According to PBE+SOC, ordered Sn0.625Si0.375 [P3m1] has an average DOS within approximately ±0.2 eV of the Fermi level of 0.161 states/eV per atom.
At the DFT (PBEsol) level, MgZn2SeTe2 [Imm2] (-1.6% biaxial strain in the (001) plane) shows a lattice parameter a of 4.185 Å, a cell parameter along the b axis of 4.218 Å, a c lattice constant of 18.47 Å, a theoretical density of 4.984 g/cm³, an average nearest-neighbor distance ⟨d_NN⟩ of 2.562 Å and a shortest Te–neighbor distance in the first coordination shell of 2.607 Å.
At the PET-MAD-S 1.6 (machine-learned potential) level, WN [P63mc] shows a C44 of 57.18 GPa.
According to r²SCAN+rVV10, Ti4HgPbC2 [P-6m2] ((11-20) biaxial strain, ε_∥ = +1%, ε_⊥ = 0) has an average DOS within approximately ±0.2 eV of the Fermi level of 0.360 states/eV per atom.